DFT results

With r2SCAN, we obtain for an O atom (bonded to 1 In and 2 Ga; 2.87 Å from the defect) at an O vacancy (charge 0; the missing O was bonded to 3 Ga; nearest metals Ga at 1.4 Å, Ga at 1.7 Å, Ga at 2.8 Å, Ga at 3.1 Å and Ga at 3.3 Å) in amorphous oxide of In and Ga in the atomic ratio 1:5 (remark: not checked against measurements; a learned potential made the glass; includes a lasting rearrangement of the glass; with the core hole its sign may differ) an initial-state chemical shift of the O 1s binding energy from its mean in the defect-free film of 0.11 eV and an O 1s binding energy shift without final-state effects, relative to the same atom in the absence of the defect of 0.08 eV. Calculations on an O atom (bonded to 2 In and 2 Zn; 2.87 Å from the defect) at an O vacancy (charge +2; the missing O was bonded to 1 In and 2 Ga; nearest metals In at 2.2 Å, Ga at 2.4 Å, Ga at 2.8 Å, Ga at 2.9 Å and Zn at 3.0 Å) in amorphous In-Ga-Zn oxide (In:Ga:Zn = 1:3:2) with r2SCAN (remark: not checked against measurements; a learned potential made the glass; without the cell's charged background, about 0.2 eV higher per unit of positive charge; with the core hole its sign may differ) yield an initial-state chemical shift of the O 1s binding energy from its mean in the defect-free film of -0.30 eV and an O 1s binding energy shift without final-state effects, relative to the same atom in the absence of the defect of 0.23 eV. With r2SCAN, we obtain for an O atom (of a hydroxyl; neighbours Ga at 1.92 Å (which has 4 O), In at 2.15 Å (4 O); H at 0.987 Å; 0.99 Å from the defect) at an O vacancy holding two H (charge +2; as one H on metal and a hydroxyl; the missing O was bonded to 3 In and 1 Ga; nearest metals In at 2.0 Å, In at 2.2 Å, Ga at 2.4 Å, In at 2.8 Å and In at 3.8 Å) in amorphous In-Ga oxide (In:Ga = 1:1) (remark: not checked against measurements; a learned potential made the glass; without the cell's charged background, about 0.2 eV higher per unit of positive charge; with the core hole its sign may differ) an initial-state chemical shift of the O 1s binding energy from its mean in the defect-free film of 1.06 eV and an O 1s binding energy shift without final-state effects, relative to the same atom in the absence of the defect of 0.92 eV. With r2SCAN, we obtain for an O atom (bonded to 2 In and 1 Ga; 3.28 Å from the defect) at an O vacancy with one H 3.5 Å away (charge -1; as H on metal; the missing O was bonded to 3 In and 1 Zn; the metals nearest to the vacant site are In at 1.9 Å, In at 2.2 Å, In at 2.2 Å, In at 2.4 Å and Zn at 2.9 Å) in amorphous phase of In-Ga-Zn-O with 4:2:3 cation stoichiometry (remark: not checked against measurements; a learned potential made the glass; it may ionize in a larger cell; metals trap two of the electrons, and in HSE06 such forms are almost never as stable as charge +1; without the cell's charged background, about 0.2 eV higher per unit of positive charge; with the core hole its sign may differ) an initial-state chemical shift of the O 1s binding energy from its mean in the defect-free film of 0.17 eV and an O 1s binding energy shift without final-state effects, relative to the same atom in the absence of the defect of -0.12 eV. Calculations on an O atom (bonded to 1 In and 3 Zn; 2.88 Å from the defect) at interstitial H (charge -1; as a hydroxyl; nearest metals Zn at 2.5 Å, Zn at 2.6 Å, Zn at 2.6 Å, Ga at 2.7 Å and In at 2.7 Å) in amorphous phase of In-Ga-Zn-O with 2:1:3 cation stoichiometry with r2SCAN (remark: not checked against measurements; a learned potential made the glass; it may ionize in a larger cell; metals trap two of the electrons, and in HSE06 such forms are almost never as stable as charge +1; without the cell's charged background, about 0.2 eV higher per unit of positive charge; with the core hole its sign may differ) yield an initial-state chemical shift of the O 1s binding energy from its mean in the defect-free film of 0.21 eV and an O 1s binding energy shift without final-state effects, relative to the same atom in the absence of the defect of 0.04 eV. With r2SCAN, we obtain for an O atom (bonded to 2 In, 1 Ga and 1 Zn; 2.57 Å from the defect) at an O vacancy holding one H (charge -1; as H on metal; the missing O was bonded to 1 In, 1 Ga and 1 Zn; nearest metals Ga at 1.5 Å, In at 1.9 Å, Zn at 2.4 Å, Ga at 3.4 Å and Ga at 3.6 Å) in amorphous phase of In-Ga-Zn-O with 2:1:1 cation stoichiometry (remark: not checked against measurements; a learned potential made the glass; it may ionize in a larger cell; metals trap two of the electrons, and in HSE06 such forms are almost never as stable as charge +1; without the cell's charged background, about 0.2 eV higher per unit of positive charge; with the core hole its sign may differ) an initial-state chemical shift of the O 1s binding energy from its mean in the defect-free film of 0.20 eV and an O 1s binding energy shift without final-state effects, relative to the same atom in the absence of the defect of -0.07 eV. With r2SCAN, we obtain for interstitial H (charge -1) in amorphous phase of In-Ga-Zn-O with 1:4:1 cation stoichiometry (remark: not checked against measurements; a learned potential made the glass; without the cell's charged background, about 0.2 eV higher per unit of positive charge; with the core hole its sign may differ; some sites include a lasting rearrangement of the glass; most sites probably have a lower form) an initial-state O 1s core-electron binding energy shift (ΔCEBE) from the same atoms in the defect-free host, averaged over O within 4 Å of the defect, mean of 32 sites sampled of -0.14 eV, an initial-state O 1s core-level shift (CLS) in binding energy, averaged over O within a 4 Å radius of the defect versus the same atoms in the pristine host, lowest among 32 defect sites of -0.26 eV and a maximum over 32 defect sites of the mean initial-state O 1s core-level binding-energy shift of O atoms within 4 Å of the defect, relative to the same atoms without the defect of 0.03 eV. Calculations on an O atom (bonded to 2 In and 2 Zn; 3.90 Å from the defect) at interstitial H (charge -1; as a hydroxyl; nearest metals In at 2.6 Å, Zn at 2.6 Å, In at 2.6 Å, In at 2.9 Å and Zn at 2.9 Å) in amorphous In-Zn oxide (In:Zn = 1:1) with r2SCAN (remark: not checked against measurements; a learned potential made the glass; metals trap two of the electrons, and in HSE06 such forms are almost never as stable as charge +1; includes a lasting rearrangement of the glass; without the cell's charged background, about 0.2 eV higher per unit of positive charge; with the core hole its sign may differ) yield an initial-state chemical shift of the O 1s binding energy from its mean in the defect-free film of 0.15 eV and an O 1s binding energy shift without final-state effects, relative to the same atom in the absence of the defect of 0.09 eV. Calculations on an O atom (neighbours Ga at 1.90 Å (which has 4 O), Zn at 2.02 Å (4 O), In at 2.13 Å (5 O), In at 2.32 Å (5 O); 1.67 Å from the defect) at an O vacancy (charge +2; the missing O was bonded to 2 In, 1 Ga and 1 Zn; nearest metals Ga at 1.6 Å, Zn at 2.1 Å, In at 2.6 Å, In at 2.8 Å and Zn at 3.4 Å) in amorphous phase of In-Ga-Zn-O with 2:1:2 cation stoichiometry with r2SCAN (remark: not checked against measurements; a learned potential made the glass; without the cell's charged background, about 0.2 eV higher per unit of positive charge; with the core hole its sign may differ) yield an initial-state chemical shift of the O 1s binding energy from its mean in the defect-free film of 0.53 eV and an O 1s binding energy shift without final-state effects, relative to the same atom in the absence of the defect of 0.89 eV. Calculations on an O atom (bonded to 1 Ga and 3 Zn; to 1 Ga and 2 Zn without the defect; 2.69 Å from the defect) at interstitial H (charge -1; as H on metal; nearest metals Ga at 1.6 Å, Zn at 1.8 Å, Ga at 2.9 Å, Ga at 3.2 Å and Zn at 3.2 Å) in amorphous oxide of Ga and Zn in the atomic ratio 2:1 with r2SCAN (remark: not checked against measurements; a learned potential made the glass; usually not the lowest form at this charge; without the cell's charged background, about 0.2 eV higher per unit of positive charge; with the core hole its sign may differ) yield an initial-state chemical shift of the O 1s binding energy from its mean in the defect-free film of -0.29 eV and an O 1s binding energy shift without final-state effects, relative to the same atom in the absence of the defect of -0.04 eV. With r2SCAN, we obtain for an O atom (neighbours Zn at 1.96 Å (which has 4 O), Zn at 1.99 Å (3 O), Zn at 2.05 Å (4 O), In at 2.08 Å (6 O); 2.52 Å from the defect) at an O vacancy with one H 2.1 Å away (charge -1; as H on metal; the missing O was bonded to 2 Ga and 1 Zn; the metals nearest to the vacant site are Ga at 1.4 Å, Ga at 1.4 Å, Zn at 2.1 Å, In at 3.1 Å and Zn at 3.1 Å) in amorphous phase of In-Ga-Zn-O with 1:1:2 cation stoichiometry (remark: not checked against measurements; a learned potential made the glass; metals trap two of the electrons, and in HSE06 such forms are almost never as stable as charge +1; without the cell's charged background, about 0.2 eV higher per unit of positive charge; with the core hole its sign may differ) an initial-state chemical shift of the O 1s binding energy from its mean in the defect-free film of -0.82 eV and an O 1s binding energy shift without final-state effects, relative to the same atom in the absence of the defect of -0.91 eV. With r2SCAN, we obtain for an O atom (bonded to 2 In and 2 Zn; 2.86 Å from the defect) at an O vacancy (charge 0; the missing O was bonded to 1 In and 2 Ga; nearest metals Ga at 1.5 Å, Ga at 1.6 Å, In at 2.3 Å, Zn at 2.9 Å and Zn at 2.9 Å) in amorphous In-Ga-Zn oxide (In:Ga:Zn = 1:2:1) (remark: not checked against measurements; a learned potential made the glass; with the core hole its sign may differ) an initial-state chemical shift of the O 1s binding energy from its mean in the defect-free film of 0.06 eV and an O 1s binding energy shift without final-state effects, relative to the same atom in the absence of the defect of 0.15 eV.